Simulation summary

(021)-oriented Hf2ZrO surface (space group No. 9) by r²SCAN → r²SCAN adsorption energy E_ads of molecularly adsorbed N2 -4.07 eV
(116)-oriented GdNiGa3Ge surface (space group No. 139) by r²SCAN → r²SCAN adsorption energy E_ads of molecularly adsorbed N2 -0.40 eV